Ge(100)-(2×1) with one Cl on each dimer atom and adsorbed AlCl₃, molecular adsorption, coverage 0.78 nm⁻² by r²SCAN+rVV10 => shortest Al-Cl bond length between adsorbate and surface 2.53 Å, largest Δd(Al-Cl) on adsorption 0.073 Å